formula, symmetry, system, theory, result
CuAgIrBr6, R3, "+2.4% biaxial strain in the (0001) plane, other dimensions held", r2SCAN+D3(BJ), ⟨dNN⟩ 2.552 angstrom; shortest bond length from Cu to its first coordination sphere 2.648 angstrom; largest Cu–ligand distance in the first coordination shell 2.674 angstrom
YBrClI, P-1, uniaxial strain ∥ [010]: -1%, RS-DDH, calculated smallest valence-to-conduction band gap at the same k-point 4.148 eV
Ag2CeN2, P-3m1, +2.4% biaxial strain in the (0001) plane, HSEsol, calculated band gap Eg 0.73 eV
ZrSn2, P6422, -, PBEsol, electronic density of states near the Fermi level (within about 0.2 eV) 0.440 states/eV per atom